Computed values

Within r2SCAN, ZrAg in Pm-3m is found to have a formation energy from the elements of 0.05 eV atom⁻¹. CdO₄SnZn in Imma ((010) in-plane biaxial strain of +1.6%, no out-of-plane cell relaxation) was studied in PET-MAD-S 1.6 (machine-learned potential), where its strain energy equals 6.038 meV/atom and its mean biaxial stress (tension positive) equals 4.527 GPa. Within PBEsol+SOC, MgZrInC in P-6m2 is found to have a N(E) within ~0.2 eV of E_F of 0.332 states/eV per atom. Within PBEsol, GaLi₂Mn₃O₈ in R3̄m (8 GPa) is found to have a magnetization M of 0.57 Bohr magnetons per atom.